According to DFT (r2SCAN), Y₂Th₂N₃ in R-3m has a formation energy from the elements of -1.5 eV atom⁻¹. According to r2SCAN+U, Cr₁₆O₂₃ in C2 has a mass per unit volume of 5.15 g/cm^3 and a ΔE vs. competing phases of 44 meV atom⁻¹. At the DFT (r2SCAN) level, BaLaGaO4 in P212121 shows an αV/3 at room temperature (r2SCAN, full QHA) of 11.3 10⁻⁶/K, a percentage of the positive CTE contribution offset by negative-Grüneisen modes at room temperature (r2SCAN) of 0.00 % and a thermal expansion mismatch (r2SCAN mean αL at room temperature vs. 17 × 10⁻⁶/K) of 6.3 10⁻⁶/K. According to DFT (r2SCAN), Zr2(BO4)(PO4) in I-4m2 has a mean atomic volume of 10 Å3/atom. At the DFT (r2SCAN) level, InTh₄S₃ in Pm-3m shows a bulk modulus B of 99 GPa. According to r2SCAN+rVV10, Ga₃N₂O₂F₁₁ in P-1 has a shear modulus μ of 28 GPa and a modulus of elasticity in tension of 70 GPa. According to Boltzmann equation in r2SCAN+U, TiTaVO₆ in I4₁md (remark: without scattering by spins) has an average lattice thermal conductivity at room temperature (r2SCAN+U) of 3.55 W/mK. At the DFT (r2SCAN) level, CuIn₇Se₁₀ in P1 shows a bulk modulus B of 22 GPa. According to r2SCAN+rVV10, AlSiSe in R-3m has a bulk modulus B of 40 GPa. According to HSE06+D3, dicalcium silicide in P6₃/mmc has a mean atomic volume of 30 Å3/atom. According to DFT (r2SCAN), Dy3Fe2B10 in P2/m has a mass per unit volume of 7.71 g/cm^3, a ΔE vs. competing phases of 58 meV atom⁻¹ and a total density of states (TDOS) at EF of 0.24 per eV per atom. At the a model fitted to full electron-phonon transport (PBEsol, on bands fitted to HSE06's) level, Zn₂AlAsSe₂ in Cmc2₁ (carriers: electrons) shows an n-type PF_max (averaged over directions, model fitted to full electron-phonon matrix elements) of 6.8 μW/(cm K²). According to r2SCAN+rVV10, Ca₃Sc₂S₅ in R-3m has a minimum plasma frequency over all directions of 1.48 eV, a maximum plasma frequency over all directions of 4.11 eV, a Drude plasma frequency for E ∥ a of 4.11 eV, a ħω_p,b of 4.11 eV, a plasma frequency along the c axis of 1.48 eV and a Fermi velocity (RMS average) of 5.36 10⁵ m/s. According to DFT (r2SCAN), NiAlSi in P4/nmm has a width of the transparency window above the lowest plasmon of 0.00 eV, a width of the photon-energy range with indefinite permittivity of 0.00 eV, a metric chroma (C*) of 23, a L* of 61, a CIELAB a* of 6 and a b* of -22. According to hybrid DFT (HSE06), Tl₈Cd₃Zn₉Te₁₆ in P2 has a computed electronic band gap of 1.9 eV. According to r2SCAN+rVV10, Ba₂OSe in Pnma has a bulk modulus B of 37 GPa.